Computed values

Crystal	System	Method	Remark	⁶⁷Zn quadrupole coupling constant (C_Q) [MHz]	Electric-field-gradient (EFG) asymmetry η
amorphous InGaZnO4 of low density (5.53 g/cm³)	Zn atom (bonded to 5 O; to 3 O without the defect; 2.60 Å from the defect) at interstitial H (charge +1; as a hydroxyl; nearest metals Ga at 2.3 Å, Zn at 2.6 Å, Zn at 2.9 Å, Zn at 3.6 Å and Zn at 3.6 Å)	r2SCAN	such values missed their lab check; a learned potential made the glass; includes a lasting rearrangement of the glass	30.2	0.43